Calculated properties

According to DFT-PBEsol, interstitial O in zinc-blende AlAs (F-43m) (charge -2) has an on-site force constant of O (in any direction) of 9.5 eV/Å².

At the DFT-r2SCAN level, an O-on-N substitution in beta-silicon nitride (2c (on the threefold axis) N site, charge +1) shows an on-site force constant of O (softest direction) of 10.3 eV/Å², an on-site force constant of O (intermediate direction) of 21.8 eV/Å² and an on-site force constant of O (stiffest direction) of 21.8 eV/Å².

According to DFT-r2SCAN, an O-on-P substitution in gallium phosphide (charge -1) has an on-site force constant of O (in any direction) of 2.7 eV/Å².

According to DFT-r2SCAN, O on As's site in zinc-blende GaAs (F-43m) (charge -1, O relaxed off the site) (remark: rough, as a distortion around the defect is nearly unstable) has an on-site force constant of O (softest direction) of 2.5 eV/Å², an on-site force constant of O (intermediate direction) of 10.2 eV/Å² and an on-site force constant of O (stiffest direction) of 15.1 eV/Å².

At the DFT-PBEsol level, O in an interstitial position in zinc-blende boron nitride (charge -2) shows an on-site force constant of O (in any direction) of 43.9 eV/Å².

According to DFT-HSE06, interstitial O in AlSb (F-43m) (charge -2) has an on-site force constant of O (softest direction) of 4.7 eV/Å², an on-site force constant of O (intermediate direction) of 17.2 eV/Å² and an on-site force constant of O (stiffest direction) of 17.2 eV/Å².

According to DFT-HSE06, O in an interstitial position in gallium nitride (charge +1, 1 unpaired electron) (remark: from a small supercell, whose images affect the defect strongly) has an on-site force constant of O (softest direction) of 3.0 eV/Å², an on-site force constant of O (intermediate direction) of 15.6 eV/Å² and an on-site force constant of O (stiffest direction) of 47.3 eV/Å².

At the DFT-r2SCAN level, O in an interstitial position in cubic aluminum phosphide (charge -2) shows an on-site force constant of O (in any direction) of 11.6 eV/Å².

According to DFT-r2SCAN, an O-on-P substitution in zinc-blende boron phosphide (charge +1) has an on-site force constant of O (softest direction) of 8.8 eV/Å², an on-site force constant of O (intermediate direction) of 12.7 eV/Å² and an on-site force constant of O (stiffest direction) of 12.7 eV/Å².

According to DFT-HSE06, O on a lattice site in cubic diamond (carbon) (charge -1, 1 unpaired electron) (remark: rough, as its spin state depends on the k-points) has an on-site force constant of O (softest direction) of 11.9 eV/Å², an on-site force constant of O (intermediate direction) of 30.0 eV/Å² and an on-site force constant of O (stiffest direction) of 53.3 eV/Å².

According to DFT-r2SCAN, an O-on-N substitution in aluminum nitride (charge +1) has an on-site force constant of O (softest direction) of 13.0 eV/Å², an on-site force constant of O (intermediate direction) of 13.2 eV/Å² and an on-site force constant of O (stiffest direction) of 13.2 eV/Å².

According to DFT-r2SCAN, O in an interstitial position in 3C-silicon carbide (neutral) (remark: rough, as an atom is too loosely held to be harmonic) has an on-site force constant of O (softest direction) of 1.6 eV/Å², an on-site force constant of O (intermediate direction) of 9.4 eV/Å² and an on-site force constant of O (stiffest direction) of 69.3 eV/Å².

According to DFT-r2SCAN, an O-on-P substitution in indium phosphide (charge +1) has an on-site force constant of O (in any direction) of 5.2 eV/Å².

According to DFT-PBEsol, magnesium oxide has an on-site force constant of O (in any direction) of 11.9 eV/Å².